Task: estimate the r2SCAN result for EuSF (space group P4/nmm).
Answer: volume per atom 18 Å3/atom